Simulation summary

Q: What does vdW-DF3-opt1 give for ordered PdSe0.75S1.25 (P3m1) (remark: doubtful: it includes the strain energy of another functional's geometry)?
A: The ΔH_f is -0.3 eV per atom.

Task: estimate the DFT-PBEsol result for ordered MgTe0.5S0.5 (Cmmm).
Answer: ΔH_f -1.1 eV per atom

Task: estimate the PET-MAD-S 1.6 (machine-learned potential) result for In4AgAu3As8 (P-1) (remark: doubtful: it relaxed to a cell whose proportions differ from the given one's by over 8%).
Answer: ΔH_f -0.1 eV per atom

Task: estimate the DFT-HSE06 result for V4C2PS (P-6m2) (remark: doubtful: it includes the strain energy of another functional's geometry).
Answer: ΔH_f -0.8 eV per atom

Q: What does DFT-PBEsol give for Cd2Zn3SeSTe3 (Cm)?
A: The ΔH_f is -0.4 eV per atom.

Q: What does DFT-HSE06 give for Ca6SeTe5 (C2/m)?
A: The ΔH_f is -1.9 eV per atom.

Task: estimate the DFT-PBEsol result for Hf6InGaN (F-43m).
Answer: ΔH_f -0.6 eV per atom

Task: estimate the vdW-DF2 result for Zr2AgAl (I4/mmm) (remark: doubtful: it includes the strain energy of another functional's geometry).
Answer: ΔH_f -0.2 eV per atom

Task: estimate the PET-OMAD-S (machine-learned potential) result for BaPdZnAl (R3m).
Answer: ΔH_f -0.5 eV per atom

Task: estimate the PET-OMat-S (machine-learned potential) result for Sc3Ga4AlAs8 (Pm).
Answer: ΔH_f -0.5 eV per atom

Q: What does PET-OMat-S (machine-learned potential) give for ZnSc2SnN4 (Pm)?
A: The ΔH_f is -0.8 eV per atom.

Task: estimate the DFT-HSE06 result for LaCu2SnSb (P4/nmm) (remark: doubtful: it includes the strain energy of another functional's geometry).
Answer: ΔH_f -0.7 eV per atom

Task: estimate the r2SCAN+rVV10 result for Rh4Ni (I4/m).
Answer: ΔH_f 0.0 eV per atom

Task: estimate the SCAN+rVV10 result for SrCaNCl (R3m) (remark: doubtful: it includes the strain energy of another functional's geometry).
Answer: ΔH_f -1.8 eV per atom

Task: estimate the DFT-PBEsol result for Ag2BiAlS4 (Pmn2_1).
Answer: ΔH_f -0.5 eV per atom

Q: What does DFT-r2SCAN give for TiTaB3 (Cmcm)?
A: The ΔH_f is -1.0 eV per atom.